First-principles data

crystal & space group & case & theory & d_NN(Cl–B) at q = +1 [Å] & d_NN(Cl–B) at q = 0 [Å] & d_NN(Cl–B) at q = -1 [Å] \\
\hline
BN & F-43m & interstitial Cl & r2SCAN & 1.59 & 1.55 & 1.61 \\
zinc-blende BP & F-43m, cubic & chlorine interstitial defect & DD-RSH-CAM & 1.71 & 1.71 & 1.76 \\